Calculated properties

- GeTaY (I4/mmm, No. 139), neutral Ge_{Ta}, 30-atom supercell: r2SCAN+SOC average DOS within approximately ±0.4 eV of the Fermi level 0.740 states/eV per atom
- AgCu2S4Ti (I-42m, No. 121): r2SCAN+rVV10+SOC average DOS within approximately ±0.4 eV of the Fermi level 0.653 states/eV per atom
- Al6TaTi5 (Cmmm, No. 65), Zr_{Ti} (next to 8 Al, 1 Ta and 3 Ti), on 1 of 15 sublattice sites: HSE06 average DOS within approximately ±0.4 eV of the Fermi level 0.506 states/eV per atom
- AsS5Y6 (C2/m, No. 12): LDA average DOS within approximately ±0.4 eV of the Fermi level 0.417 states/eV per atom
- Ti4SiC2S (P-6m2), P substituting for C, 1 in 8: OFR2 average DOS within approximately ±0.4 eV of the Fermi level 0.412 states/eV per atom
- Sn2Ta5V (P-4m2, No. 115), Nb_{V}, on 1 of 4 sublattice sites: r²SCAN average DOS within approximately ±0.4 eV of the Fermi level 0.990 states/eV per atom
- AgCo2Ni3Sn2 (Pm, No. 6): HSE06 average DOS within approximately ±0.4 eV of the Fermi level 0.317 states/eV per atom, spin polarization P close to the Fermi level -7.87 %, maximum local spin moment 1.924 μB
- L12 Pt3In (Pm-3m), Sb substituting for In, 1 in 8: r2SCAN+D3(BJ)+SOC average DOS within approximately ±0.4 eV of the Fermi level 0.569 states/eV per atom
- Al2Co (P4/mmm, No. 123), Si_{Al}, on 1 of 16 sublattice sites: r2SCAN+SOC average DOS within approximately ±0.4 eV of the Fermi level 0.420 states/eV per atom
- Ca2Ga4PtZn3 (P-4m2, No. 115), Zr_{Ca}, on 1 of 8 sublattice sites: N12 average DOS within approximately ±0.4 eV of the Fermi level 0.410 states/eV per atom
- PdAu14In (Amm2), neutral Au vacancy (site 4 of 7), 32-atom cell: r²SCAN average DOS within approximately ±0.4 eV of the Fermi level 0.274 states/eV per atom
- AgY4 (I4/m, No. 87), neutral Y_{i}, 25-atom supercell: HSE06 average DOS within approximately ±0.4 eV of the Fermi level 1.013 states/eV per atom
- ZrTa3C4 (R-3m): mBEEF average DOS within approximately ±0.4 eV of the Fermi level 0.287 states/eV per atom
- GeHfTa (I4/mmm, No. 139), Zn_{Ge}, on 1 of 10 sublattice sites: r2SCAN+rVV10 average DOS within approximately ±0.4 eV of the Fermi level 0.501 states/eV per atom
- HfMn2Pt9 (P4/mmm, No. 123): BEEF-vdW average DOS within approximately ±0.4 eV of the Fermi level 0.684 states/eV per atom, spin polarization P close to the Fermi level 22.61 %, maximum local spin moment 3.840 μB
- HfS3SnTe (P3m1, No. 156), As_{S} (site 2 of 3), on 1 of 12 sublattice sites: rev-vdW-DF2 average DOS within approximately ±0.4 eV of the Fermi level 0.272 states/eV per atom